1. Cd3Zn2S3Se2 in R3m, -1.5% uniaxial strain along [1-100]: Stillinger-Weber (force field) mean atomic volume 23.8 Å³ per atom
2. BiNaSe2 in R-3m: PET-OMat-S (machine-learned potential) mean atomic volume 27.6 Å³ per atom